DFT results

crystal & symmetry & functional & result \\
\hline
RbFeMo2O8 & P-3m1 & r2SCAN+U & volumetric mass density 3.63 g/cm^3; energy relative to competing phases -9 meV/atom \\
(100)-oriented orthorhombic K$_2$CuAs surface & Cmcm, no. 63 & DFT-r2SCAN & E$_{vac}$ − E$_{VBM}$ 1.6 eV \\